We ran PET-OMat-S (machine-learned potential) on Pd2Ag2Zn in I4/mmm and found that its volume per atom is 16 Å3/atom.